Interstitial hydrogen in In2Li2SiSe6 (space group Cc) (in the growth limit that most favours this defect) was studied in r²SCAN+rVV10 with HSE06 band edges, where its midgap formation energy equals 1.30 eV.